Calculated properties

At the ωB97M-V/SMD//B3LYP-D4 level, the intermediate in the aqueous cleavage of the Ge-O bond of Ge(OH)3-OSiH3 (a cluster model of SiGe's oxide) by H3PO4 (no further explicit waters, etchant at 1 mol/L, associative path; at this point: adduct) shows a Ge-O Wiberg bond order (bond to the leaving group) of 0.29, an intrinsic atomic orbital charge on the central Ge of 1.76 e and an intrinsic atomic orbital charge on the leaving O of -0.81 e.
According to harmonic transition-state theory on optB88-vdW//rev-vdW-DF2, the reaction Ru(dmbd)(CO)3* → Ru(CH3C(CH2)C(CH2)CH2)(CO)3* + H* on Al-terminated RuAl(100) precovered with 22.3 Ru per nm² (1.61 nm² cell, dmbd: 2,3-dimethylbutadiene) (remark: the same calculation in rev-vdW-DF2 missed its lab check on clean surfaces' barriers; the search may have missed a lower arrangement of the layer; may be too fast, as any rise to the separated fragments isn't counted) has a log10 of the reaction probability per collision from the gas (300 °C) of 0.0.
At the LC-ωPBE-D3(BJ)/SMD//B3LYP-D4 level, Si-N bond breaking by H$_{2}$PO$_{4}$⁻(aq) in SiCN modeled as a Si(CH$_{2}$SiH$_{3}$)(OH)$_{2}$-NHSiH$_{3}$ cluster (3 additional explicit water molecules, 1 M etchant, associative mechanism) (remark: this method missed its lab check) shows a Gibbs energy of the reactant complex relative to the separated reactants (25 °C) of 14.2 kJ/mol, a Gibbs energy of the first transition state relative to the separated reactants (Si-O forms, 25 °C) of 60.9 kJ/mol, a Gibbs energy of the intermediate relative to the separated reactants (adduct, 25 °C) of 7.0 kJ/mol and a Gibbs energy of the product complex relative to the separated reactants (25 °C) of -32.9 kJ/mol.
According to HSE06 hybrid DFT, a Mo$_{Ge}$ center in tetragonal germanium(IV) oxide (μ$_{tot}$(q = +2) = 0 μB, μ$_{tot}$(q = +1) = 1 μB) has a transition level above valence band (+2/+1) of 0.71 eV and a transition level below conduction band (+2/+1) of 3.06 eV.
At the LC-ωPBE-D3(BJ)/SMD//B3LYP-D4 level, the aqueous oxidation of the Si-H bond of Si(SiH3)2(OH)-H (a cluster model of silicon) by H2O2 with HCl (3 further explicit waters, etchant at 1 mol/L, its parts already together, multistep oxidation) (remark: this method missed its lab check) shows a Gibbs energy of the reactant complex relative to the separated reactants (25 °C) of 19.5 kJ/mol, a Gibbs energy of the first transition state relative to the separated reactants (Si-O forms and H transfer, 25 °C) of 40.5 kJ/mol, a Gibbs energy of the first intermediate relative to the separated reactants (adduct, 25 °C) of 41.4 kJ/mol, a Gibbs energy of the second transition state relative to the separated reactants (H transfer, 25 °C) of 46.1 kJ/mol, a Gibbs energy of the second intermediate relative to the separated reactants (adduct, 25 °C) of 40.7 kJ/mol and a Gibbs energy of the third transition state relative to the separated reactants (H-O forms, Si-H breaks, O-O breaks and 3 H transfers, 25 °C) of 118.7 kJ/mol.
According to RPBE//r2SCAN+rVV10, the reaction H(surface) + 1/2 Cl2(g) → Cl(surface) + 1/2 H2(g) on Cl-for-H exchanged 4H-SiC(0001) (9.2 per nm²) starting from one H on every top Si (0.98 nm² supercell) (remark: r2SCAN+rVV10 missed its lab check on metals; a rebuilt layer, which a real surface needn't reach; on the hexagonally stacked one of this polytype's two terraces) has a mean reaction energy (from zero up to this coverage) of -1.14 eV.
According to PBE0-D3(BJ)//ωB97X-D3(BJ), the gas-phase ligand-exchange reaction WH$_{2}$(O)F$_{2}$ + BH$_{3}$ → WH$_{3}$(O)F + BH$_{2}$F (remark: not checked against measurements) has a transition-state enthalpy at 298 K (relative to the separated reactants, singlet path, step 2 of 2) of -102.1 kJ/mol.
According to TASK, an O vacancy near the interface of ZrO2/SiO2 on Si(001) (2.8 Å into the amorphous ZrO2 from interface 3, the second interface of SiO2 with ZrO2, at a site bonded to 4 Zr) (remark: one site in one model; a metastable level in HSE06; the glass itself may hold the carrier; the defect moves or rebonds away from this site; a lower structure may be missing; the same calculation in HSE06 missed its lab check) has a transition level above valence band of Si (+2/+1) of 0.86 eV.
At the PBEsol on HSE06 geometries level, a Ti$_{Al}$ center in wurtzite aluminium nitride (space group #186) (charge 0, spin 1/2, about Cs symmetry, nucleus: Al with 4 N at 1.88 to 1.90 Å, 3.03 Å from the atom with the most spin, mean of 2 alike) shows a quadrupole coupling eQVzz/h of ²⁷Al of -1.84 MHz and a net spin on the atom (in its Voronoi cell) of 0.007 electrons.
According to r2SCAN meta-GGA, a Ga atom (neighbours O at 1.83, 1.90, 2.12 and 2.23 Å; H at 1.58 Å; nearest metal Ga at 2.86 Å; 1.58 Å from the defect) at an O vacancy holding one H (charge +1; as H on metal; the missing O was bonded to 3 Ga; nearest metals Ga at 2.0 Å, Ga at 2.1 Å, Ga at 2.2 Å, In at 3.5 Å and In at 3.7 Å) in amorphous In-Ga-O with In:Ga = 1:5 (remark: such values missed their lab check; a learned potential made the glass) has a quadrupole coupling C_Q of ⁷¹Ga of 31.1 MHz and a field-gradient asymmetry η of 0.23.
According to PBEsol on HSE06 geometries, a Se$_{O}$ center in monoclinic hafnium(IV) oxide (charge -1, spin 1/2, on the O site with 3 Hf at a mean 2.08 Å, about C1 symmetry, nucleus: Hf with 6 O at 2.13 to 2.25 Å and 1 Se at 2.47 Å, with the most spin) (remark: hardly checked against measurements for such a metal; the orbital term is left out, and may be large; the isotropic part lacks core polarization) has an isotropic ¹⁷⁷Hf hyperfine coupling a of -5.03 MHz and an axial ¹⁷⁷Hf hyperfine coupling b (A∥ = a + 2b) of -5.68 MHz.
At the r2SCAN+rVV10 level, interstitial H near the interface of amorphous Al2O3 on monolayer WSe2 (0.4 Å into the monolayer WSe2 from interface 2, bonded to 1 O at charge +1, bonded to 2 Al at charge -1) (remark: one site in one model; one charge is only metastable; its depth differs with its charge; the same calculation in HSE06 missed its lab check) shows a transition level above valence band of monolayer WSe2 (+1/0) of 2.20 eV and a transition level above valence band of monolayer WSe2 (0/-1) of -0.18 eV.
According to ωB97M-V//r2SCAN+rVV10, the reaction Al* + 3 F* + 3 H2(g) → Al vacancy + AlH3(g) + 3 HF(g) at a top Al atom (originally bonded to 6 F) on (01-12) surface of α-AlF$_{3}$ at its hexacoordinate site (1.92 nm² supercell) (remark: r2SCAN+rVV10 missed its lab check on which materials etch) has an overall reaction energy per atom removed of 10.57 eV.
At the ωB97X-D3(BJ) level, the gas-phase ligand exchange MoOF4 + Al(N(CH3)2)3 → MoO(N(CH3)2)F3 + Al(N(CH3)2)2F shows a Mo-F distance (reacting bond in the first reactant) of 1.84 Å, a Mo-F Mayer bond order (reacting bond in the first reactant) of 0.90, a Hirshfeld charge on the Mo in the first reactant of 1.13 e, a Al-N distance (reacting bond in the second reactant) of 1.78 Å, a Al-N Mayer bond order (reacting bond in the second reactant) of 1.11 and a Hirshfeld charge on the Al in the second reactant of 0.58 e.
At the r2SCAN-D4//ωB97X-D3(BJ) level, an intermediate of the gas-phase protolysis Pt(CH3)3Cp + HI → Pt(CH3)2CpI + CH4 (singlet, whose only reacting bonds are the old Pt-C and the new H-C) (remark: not checked against measurements) shows an enthalpy at 298 K relative to the separated reactants of 81.8 kJ/mol.
At the level of a mean-field microkinetic model on optB88-vdW//rev-vdW-DF2 (worse than guessing on published processes), thermal ALD, film: TiN, starting surface: TiN(100), mixed N/Ti termination, pulse sequence: Ti(C6H6)2, (CH3)2NNH2 (doses: 10 Pa for 2 s then 100 Pa for 10 s, with 5 s purges) (remark: this model missed its lab check; the model lacks some of a nitride's states, so a lack of growth may be false; growth from the precursor alone may be false; the model has no sink for the precursor's carbon, so any that stays limits growth; no growth of TiN; that may be false, as this functional puts deposition too far uphill; the lack of growth may be false, as a ligand can't leave in the model) shows a net N growth per cycle (200 °C) of 0.00 atoms/nm² and a net Ti growth per cycle (200 °C) of 0.00 atoms/nm².